| Formula | Symmetry | System | Theory | Remark | Result |
|---|---|---|---|---|---|
| Hf6N2O | P-31m | at 2.5 GPa | AM05 | - | average volume per atom 15 Å3/atom |
| Cu₂InO₄ | I4₁/a | - | DFT (PBEsol) | doubtful; without LO-TO splitting | highest phonon wavenumber at q = 0 (without LO–TO splitting) 640 cm⁻¹ |
| KCaIrH₆ | F-43m | - | N12 | - | ε(0) 10 |
| Bi₂InS₄Cl | C2/m | - | WC | - | average volume per atom 23 Å3/atom |
| Ga₂Si₂S₃O₃ | P1 | - | HLE16 | - | mean high-frequency relative permittivity 4.574; directionally averaged long-wavelength refractive index 2.139 |
| W2RuNi | Pmm2 | +2% uniaxial strain along [001] | HSE06 hybrid DFT | - | mean Fermi velocity ⟨vF⟩ 4.249 10⁵ m/s; ΔE vs. the undeformed cell 6.297 meV per atom; axial stress under uniaxial loading (tensile positive) 7.240 GPa |
| La₄S₂TeSeH₄ | C2/m | +2.4% biaxial strain in the (001) plane | r2SCAN+D3(BJ)-ATM | - | ε(0) 16 |
| HfTa₂CN₂ | Immm | - | DFT (PBEsol) | - | intrinsic resistivity at 300 K 26 μΩ-cm |